DFT results

Compound	Symmetry	Theory	Mean in-plane plasma energy ħω_p [eV]
LuCCl	C2/m	r2SCAN+rVV10	5.03